Computed values

AuAlTe2 [I-42d] was studied in HSE06, where its N$_{v}$*K* (electrons, HSE06) equals 0.9, its effective mass m* of electrons along the axis of smallest mass from the HSE06 hybrid functional equals 0.09 mₑ, its HSE06 electron effective mass along the heaviest direction equals 0.10 mₑ, its smallest HSE06-calculated vertical energy difference between the electron band and the next band near the CB edge equals 1.07 eV, its assured electron Fermi-surface complexity factor N$_{v}$*K* at the HSE06 level equals 0.9 and its assured electron density-of-states effective mass (HSE06) equals 0.09 mₑ.
Within HSE06, SmZnAsO [P4/nmm] (remark: without spin-orbit coupling) is found to have a N$_{v}$*K* (electrons, HSE06) of 4.4, an effective mass m* of electrons along the axis of smallest mass from the HSE06 hybrid functional of 0.21 mₑ, a HSE06 electron effective mass along the heaviest direction of 1.28 mₑ, a smallest HSE06-calculated vertical energy difference between the electron band and the next band near the CB edge of 0.00 eV, an assured electron Fermi-surface complexity factor N$_{v}$*K* at the HSE06 level of 4.4 and an assured electron density-of-states effective mass (HSE06) of 0.77 mₑ.
Within HSE06, tetragonal zinc cyanamide (ZnCN$_{2}$) [#122] is found to have a N$_{v}$*K* (electrons, HSE06) of 1, an effective mass m* of electrons along the axis of smallest mass from the HSE06 hybrid functional of 0.76 mₑ, a HSE06 electron effective mass along the heaviest direction of 0.87 mₑ, a smallest HSE06-calculated vertical energy difference between the electron band and the next band near the CB edge of 0.82 eV, an assured electron Fermi-surface complexity factor N$_{v}$*K* at the HSE06 level of 1 and an assured electron density-of-states effective mass (HSE06) of 0.78 mₑ.
CdGa4As4S [R3m] was studied in HSE06, where its N$_{v}$*K* (electrons, HSE06) equals 0.9, its effective mass m* of electrons along the axis of smallest mass from the HSE06 hybrid functional equals 0.08 mₑ, its HSE06 electron effective mass along the heaviest direction equals 0.09 mₑ, its smallest HSE06-calculated vertical energy difference between the electron band and the next band near the CB edge equals 0.28 eV, its assured electron Fermi-surface complexity factor N$_{v}$*K* at the HSE06 level equals 0.9 and its assured electron density-of-states effective mass (HSE06) equals 0.08 mₑ.
spinel zinc gallate [#227] was studied in HSE06, where its N$_{v}$*K* (electrons, HSE06) equals 1, its effective mass m* of electrons along the axis of smallest mass from the HSE06 hybrid functional equals 0.28 mₑ, its HSE06 electron effective mass along the heaviest direction equals 0.28 mₑ, its assured electron Fermi-surface complexity factor N$_{v}$*K* at the HSE06 level equals 1, its assured electron density-of-states effective mass (HSE06) equals 0.28 mₑ and its minimum vertical separation between the two lowest conduction bands near the CBM (HSE06, up to 5 eV) equals 3.56 eV.
CuIn3Se5 [P1] was studied in HSE06, where its N$_{v}$*K* (electrons, HSE06) equals 0.9, its effective mass m* of electrons along the axis of smallest mass from the HSE06 hybrid functional equals 0.13 mₑ, its HSE06 electron effective mass along the heaviest direction equals 0.15 mₑ, its smallest HSE06-calculated vertical energy difference between the electron band and the next band near the CB edge equals 2.51 eV, its assured electron Fermi-surface complexity factor N$_{v}$*K* at the HSE06 level equals 0.9 and its assured electron density-of-states effective mass (HSE06) equals 0.13 mₑ.
tetragonal BeGeP$_{2}$ [#122] was studied in HSE06, where its N$_{v}$*K* (electrons, HSE06) equals 1.8, its effective mass m* of electrons along the axis of smallest mass from the HSE06 hybrid functional equals 0.37 mₑ, its HSE06 electron effective mass along the heaviest direction equals 0.66 mₑ, its smallest HSE06-calculated vertical energy difference between the electron band and the next band near the CB edge equals 0.00 eV, its assured electron Fermi-surface complexity factor N$_{v}$*K* at the HSE06 level equals 1.8 and its assured electron density-of-states effective mass (HSE06) equals 0.64 mₑ.
Within HSE06, rhombohedral Al$_{6}$Ge$_{5}$ [#167] is found to have a N$_{v}$*K* (electrons, HSE06) of 12.5, an effective mass m* of electrons along the axis of smallest mass from the HSE06 hybrid functional of 0.24 mₑ, a HSE06 electron effective mass along the heaviest direction of 0.29 mₑ, a smallest HSE06-calculated vertical energy difference between the electron band and the next band near the CB edge of 0.17 eV, an assured electron Fermi-surface complexity factor N$_{v}$*K* at the HSE06 level of 12.5 and an assured electron density-of-states effective mass (HSE06) of 1.35 mₑ.
tetragonal AgCd$_{2}$InSe$_{4}$ [#121] was studied in HSE06, where its N$_{v}$*K* (electrons, HSE06) equals 0.9, its effective mass m* of electrons along the axis of smallest mass from the HSE06 hybrid functional equals 0.11 mₑ, its HSE06 electron effective mass along the heaviest direction equals 0.11 mₑ, its smallest HSE06-calculated vertical energy difference between the electron band and the next band near the CB edge equals 2.37 eV, its assured electron Fermi-surface complexity factor N$_{v}$*K* at the HSE06 level equals 0.9 and its assured electron density-of-states effective mass (HSE06) equals 0.10 mₑ.
Within HSE06, GeAs4Se7 [P-3m1] is found to have a N$_{v}$*K* (electrons, HSE06) of 1, an effective mass m* of electrons along the axis of smallest mass from the HSE06 hybrid functional of 0.16 mₑ, a HSE06 electron effective mass along the heaviest direction of 0.80 mₑ, a smallest HSE06-calculated vertical energy difference between the electron band and the next band near the CB edge of 0.21 eV, an assured electron Fermi-surface complexity factor N$_{v}$*K* at the HSE06 level of 1 and an assured electron density-of-states effective mass (HSE06) of 0.21 mₑ.
Within HSE06, chalcopyrite silver indium sulfide [#122] is found to have a N$_{v}$*K* (electrons, HSE06) of 0.9, an effective mass m* of electrons along the axis of smallest mass from the HSE06 hybrid functional of 0.17 mₑ, a HSE06 electron effective mass along the heaviest direction of 0.18 mₑ, a smallest HSE06-calculated vertical energy difference between the electron band and the next band near the CB edge of 2.25 eV, an assured electron Fermi-surface complexity factor N$_{v}$*K* at the HSE06 level of 0.9 and an assured electron density-of-states effective mass (HSE06) of 0.17 mₑ.
tetragonal GeIn$_{2}$MgN$_{4}$ [#121] was studied in HSE06, where its N$_{v}$*K* (electrons, HSE06) equals 1, its effective mass m* of electrons along the axis of smallest mass from the HSE06 hybrid functional equals 0.17 mₑ, its HSE06 electron effective mass along the heaviest direction equals 0.19 mₑ, its smallest HSE06-calculated vertical energy difference between the electron band and the next band near the CB edge equals 2.55 eV, its assured electron Fermi-surface complexity factor N$_{v}$*K* at the HSE06 level equals 1 and its assured electron density-of-states effective mass (HSE06) equals 0.17 mₑ.